First-principles data

Q: What does HSE06 ΔSCF on r2SCAN+rVV10 geometries give for an O atom (in C13H17HfO4; bonded to C and Hf; accepting an H bond from O) of the adsorbed product of the step O-Hf(MeCp)2(OMe)* + O3 → O-Hf(MeCp)(OMe)(MeCpO3)* (earlier: Hf(MeCp)2Me(OMe) binds at O-H and loses Me as CH4) on α-cristobalite SiO2(101) with 4.9 single silanols per nm² (coverage 0.61 per nm²) (remark: not checked against measurements; the product may have lower forms)?
A: The core-level O 1s binding-energy shift (relative to O bonded to C and Hf in gaseous Hf(MeCp)2Me(OMe)) is 1.07 eV.

Q: What does r2SCAN ΔSCF give for an O atom (neighbours Zn at 1.87 Å (which has 4 O), Zn at 1.93 Å (5 O), Ga at 1.95 Å (5 O); 2.6 Å from the defect) at interstitial H (charge -1; as H on metal; nearest metals Ga at 1.8 Å, In at 1.9 Å, Ga at 2.7 Å, Zn at 3.0 Å and In at 3.1 Å) in glassy InGaZnO4 (remark: not checked against measurements; a learned potential made the glass; usually not the lowest form at this charge; without the cell's charged background, about 0.2 eV higher per unit of positive charge)?
A: The core-level O 1s binding-energy shift (relative to its element's mean in the defect-free film) is -0.54 eV.

Task: estimate the r2SCAN ΔSCF on HSE06 geometries result for an O atom (bonded to 4 Hf at 2.11 to 2.53 Å; 4.5 Å from the defect's centre; 3.4 Å into the amorphous HfO2 from the interface) at an O vacancy (charge +2; 4.1 Å into the amorphous HfO2 from the interface) in a stack of non-crystalline HfO2 layer over a non-crystalline Al2O3 underlayer (remark: atoms' shifts narrowly missed their lab check; one small model of the interface).
Answer: core-level O 1s binding-energy shift (relative to the mean line inside the amorphous HfO2 without the defect) 0.01 eV

Q: What does LAK ΔSCF on r2SCAN geometries give for an O atom (neighbours Zn at 1.98 Å (which has 6 O), In at 2.07 Å (6 O), In at 2.11 Å (6 O)) in amorphous mixed oxide of indium, gallium and zinc in the atomic proportions 5:1:3 (defect-free, melt-quenched sample 1) (remark: not checked against measurements; a learned potential made the glass)?
A: The core-level O 1s binding-energy shift (relative to its element's mean in the defect-free film) is -0.89 eV.

Task: estimate the PBEsol ΔSCF on HSE06 geometries result for an O atom (bonded to 3 Al at 1.78 to 1.85 Å; 2.5 Å from the defect's centre; 0.7 Å into the amorphous Al2O3 from the interface) at interstitial H (charge -1; 0.3 Å into the amorphous SiO2 from the interface) in a stack of non-crystalline Al2O3 layer over a non-crystalline SiO2 underlayer (remark: atoms' shifts narrowly missed their lab check; one small model of the interface; includes a wider rearrangement of the stack; atoms move off their sites).
Answer: core-level O 1s binding-energy shift (relative to the mean line inside the amorphous Al2O3 without the defect) -0.68 eV, initial-state part of the O 1s shift (relative to the mean line inside the amorphous Al2O3 without the defect) -0.73 eV and final-state (screening) part of the O 1s shift (relative to the mean line inside the amorphous Al2O3 without the defect) 0.05 eV

Task: estimate the HSE06 ΔSCF on r2SCAN geometries result for an oxygen monovacancy (V_O) in A-lanthanum sesquioxide (charge 0, on the O site with 6 La at 2.73 Å, atom: O with 4 La at 2.34 to 2.44 Å, 5.1 Å from the defect) (remark: such values missed their lab check).
Answer: core-level O 1s binding-energy shift (relative to the same site in the perfect crystal) 0.04 eV and core-level O 1s binding-energy shift (relative to the mean over O's sites in the perfect crystal) 0.17 eV

Task: estimate the RPBE ΔSCF on r2SCAN+rVV10 geometries result for an O atom (in C8H10O2Ru; bonded to C, and to Co of the surface; one of 2 alike) of the adsorbed product of the step Ru(dmbd)(CO)3 → Ru(dmbd)(CO)2* + CO* (dmbd = 2,3-dimethylbutadiene) on bare Co(0001) (coverage 1.19 per nm²) (remark: not checked against measurements; the product may have lower forms).
Answer: core-level O 1s binding-energy shift (relative to O bonded to C in gaseous Ru(dmbd)(CO)3, after adding the adsorbate-free surface's work function) -3.36 eV

Task: estimate the r2SCAN ΔSCF result for an O atom (neighbours Ga at 1.88 Å (which has 3 O), Ga at 1.92 Å (5 O), Zn at 1.99 Å (4 O); 1.79 Å from the defect) at an O vacancy holding one H (charge -1; as H on metal; the missing O was bonded to 2 Ga and 2 Zn; nearest metals Ga at 1.3 Å, Zn at 1.8 Å, Zn at 2.1 Å, Zn at 3.2 Å and Zn at 3.4 Å) in gallium zinc oxide (amorphous, 1 Ga per 1 Zn) (remark: not checked against measurements; a learned potential made the glass; metals trap two of the electrons, and in HSE06 such forms are almost never as stable as charge +1; without the cell's charged background, about 0.2 eV higher per unit of positive charge).
Answer: core-level O 1s binding-energy shift (relative to its element's mean in the defect-free film) -1.19 eV

Task: estimate the PBEsol ΔSCF on HSE06 geometries result for an O atom (bonded to 1 Si at 1.62 Å and 2 Hf at 2.18 to 2.21 Å; 0.6 Å into the amorphous SiO2 from the interface) in a stack of non-crystalline HfO2 layer over a non-crystalline SiO2 underlayer (remark: atoms' shifts narrowly missed their lab check; one small model of the interface; includes this model's interface dipole).
Answer: core-level O 1s binding-energy shift (relative to the mean line inside the amorphous HfO2) 0.74 eV, initial-state part of the O 1s shift (relative to the mean line inside the amorphous HfO2) 0.03 eV and final-state (screening) part of the O 1s shift (relative to the mean line inside the amorphous HfO2) 0.71 eV

Task: estimate the HSE06 ΔSCF on r2SCAN geometries result for the O atom (of those within 4 Å) whose 1s level changes most at interstitial H (charge -1) in amorphous mixed oxide of indium, gallium and zinc in the atomic proportions 4:1:1 (remark: not checked against measurements; a learned potential made the glass; without the cell's charged background, about 0.2 eV higher per unit of positive charge; some sites aren't minima in HSE06; some sites include a lasting rearrangement of the glass; most sites probably have a lower form).
Answer: core-level O 1s binding-energy shift (relative to its element's mean in the defect-free film, mean over 16 sites) -0.37 eV, core-level O 1s binding-energy shift (relative to its element's mean in the defect-free film, lowest of 16 sites) -1.08 eV, core-level O 1s binding-energy shift (relative to its element's mean in the defect-free film, highest of 16 sites) 0.34 eV, core-level O 1s binding-energy shift (relative to its element's mean in the defect-free film, mean over the 3 sites where it's bonded to 2 In and 1 Zn) -0.77 eV and core-level O 1s binding-energy shift (relative to its element's mean in the defect-free film, mean over the 3 sites where it's bonded to 4 In) -0.11 eV

Task: estimate the r2SCAN ΔSCF result for an O atom (neighbours Ga at 1.82 Å (which has 4 O), Ga at 1.92 Å (4 O), Zn at 1.99 Å (4 O)) in amorphous mixed oxide of indium, gallium and zinc in the atomic proportions 1:3:2 (defect-free, melt-quenched sample 5) (remark: not checked against measurements; a learned potential made the glass).
Answer: core-level O 1s binding-energy shift (relative to its element's mean in the defect-free film) -0.38 eV

Q: What does r2SCAN ΔSCF on HSE06 geometries give for an O atom (bonded to 2 Si at 1.61 Å with an angle of 142°; 2.5 Å into the amorphous SiO2 from the interface) in a stack of SiO2 on (001) silicon (model 4) (remark: atoms' shifts narrowly missed their lab check; one small model of the interface)?
A: The core-level O 1s binding-energy shift (relative to the mean line inside the amorphous SiO2) is -0.23 eV.

Q: What does HSE06 ΔSCF on r2SCAN geometries give for an O atom (neighbours Ga at 1.93 Å (which has 5 O), In at 2.09 Å (5 O), In at 2.13 Å (4 O), In at 2.50 Å (7 O)) in amorphous mixed oxide of indium, gallium and zinc in the atomic proportions 10:1:1 (defect-free, melt-quenched sample 3) (remark: not checked against measurements; a learned potential made the glass)?
A: The core-level O 1s binding-energy shift (relative to its element's mean in the defect-free film) is 0.18 eV.

Task: estimate the HSE06 ΔSCF result for an O atom (bonded to 2 Si at 1.64 Å with an angle of 142°; 4.1 Å from the defect's centre; 0.1 Å into the Si from the interface) at a Si dangling bond (backed by three Si) (charge +1; 1.0 Å into the Si from the interface) in a stack of Si(001)–HfSiO4 interface (remark: atoms' shifts narrowly missed their lab check; one small model of the interface).
Answer: core-level O 1s binding-energy shift (relative to the same atom without the defect) 0.35 eV

Task: estimate the r2SCAN ΔSCF result for carbon at the aluminum position next to an oxygen monovacancy (C_Al–V_O) in α-aluminum(III) oxide (R-3c, no. 167) (charge +3, atom: O with 1 C at 1.29 Å and 2 Al at 2.00 to 2.01 Å, 1.3 Å from the defect) (remark: such values missed their lab check).
Answer: core-level O 1s binding-energy shift (relative to the perfect crystal) 3.53 eV, initial-state part of the O 1s shift (relative to the perfect crystal) 3.49 eV and final-state (screening) part of the O 1s shift (relative to the perfect crystal) 0.04 eV

Q: What does LAK ΔSCF on r2SCAN geometries give for an O atom (neighbours Ga at 1.88 Å (which has 4 O), Ga at 2.02 Å (5 O), In at 2.15 Å (6 O), In at 2.40 Å (6 O); 2.6 Å from the defect) at an O vacancy (charge +2; the missing O was bonded to 2 Ga and 1 Zn; nearest metals Zn at 2.0 Å, Ga at 2.2 Å, Ga at 2.3 Å, Ga at 2.5 Å and Ga at 3.3 Å) in amorphous mixed oxide of indium, gallium and zinc in the atomic proportions 2:1:1 (remark: not checked against measurements; a learned potential made the glass; without the cell's charged background, about 0.2 eV higher per unit of positive charge)?
A: The core-level O 1s binding-energy shift (relative to its element's mean in the defect-free film) is 0.66 eV.